Computed values

| Crystal | Symmetry | Theory | Modulus of rigidity (G) [GPa] | E [GPa] | Poisson's ratio ν | Crystal density [g/cm3] | Bulk modulus −V(∂P/∂V) [GPa] | Universal anisotropic index |
|---|---|---|---|---|---|---|---|---|
| Ca3AuIn2 | P4/mmm | r²SCAN | 21.7 | 55.8 | 0.28 | 5.69 | 43.0 | 2.1 |